{"compound": "manganese disulfide(001) surface", "space_group": "Pa-3", "system": "5.4 Å thick film", "method": "WC", "net magnetic moment μ [Bohr magnetons per atom]": 1.0}
{"compound": "HZO(010) surface", "space_group": "P2_1/m", "system": "3.6 Å thick film", "method": "DFT-PBEsol", "surface formation energy [J/m2]": 1.0}
{"compound": "Ge6S2SeTe3", "space_group": "P1", "system": "neutral germanium-on-sulfur antisite defect (site 1 of 2), vs. pure elements, 24 atoms/cell", "method": "DFT-PBE", "remark": "doubtful: it includes the strain energy of another functional's geometry", "defect formation enthalpy ΔH_f [eV]": 1.4}
{"compound": "Zn2STe(11-20) surface", "space_group": "R3m", "system": "8.1 Å thick film", "method": "revPBE", "remark": "doubtful: it includes the strain energy of another functional's geometry", "surface formation energy [J/m2]": 0.1}
{"compound": "HfZrTi2O8 (hafnium zirconium titanium oxide)", "space_group": "Imm2", "system": "bismuth-for-titanium substitution (site 2 of 2), sublattice concentration 1/6", "method": "revTPSS", "remark": "doubtful", "total magnetic moment per cell [Bohr magnetons]": 0.333, "highest spin moment of any atom [Bohr magnetons]": 0.055}
{"compound": "wurtzite gallium phosphide(10-10) surface", "system": "6.6 Å thick film", "method": "PBE+D3(BJ)", "VBM depth below vacuum [eV]": 5.3, "measured": "GaP (F-43m): ionisation energy = 6 eV (approximate)"}
{"compound": "NaMo3S3 (sodium molybdenum sulfide)", "space_group": "P6_3/m", "system": "cadmium-for-sodium substitution, sublattice concentration 1/4", "method": "AM05", "remark": "doubtful: it includes the strain energy of another functional's geometry", "ΔE_sub [eV]": 1.9}
{"compound": "PdSe", "space_group": "P63/mmc", "system": "(10-10) surface, 13.3 Å film", "method": "DFT-PBEsol", "average nearest-neighbour interatomic distance [angstrom]": 2.585, "geometric slab thickness excluding atomic radii [angstrom]": 11.96, "minimum distance between any two atoms [angstrom]": 2.572}
{"compound": "Al3InGaAs5", "space_group": "Pm", "method": "DFT (r2SCAN)", "average bond length from In to its 4 closest atoms [angstrom]": 2.602, "average bond length from Al to its 4 closest atoms [angstrom]": 2.464}
{"compound": "silicon carbide", "space_group": "P6_3/mmc", "method": "DFT-PBEsol", "DOS within ~0.2 eV of E_F [states/eV per atom]": 0.114}
{"compound": "MnZnSe2 (manganese zinc selenide)", "space_group": "P-3m1", "method": "DFT-PBEsol", "remark": "without LO-TO splitting", "ω_max(Γ) [cm⁻¹]": 204}
{"compound": "lithium orthotitanate", "space_group": "Cmcm", "system": "antimony-for-titanium substitution, sublattice concentration 1/4", "method": "RPBE", "total magnetic moment per cell [Bohr magnetons]": 1, "highest spin moment of any atom [Bohr magnetons]": 0.155}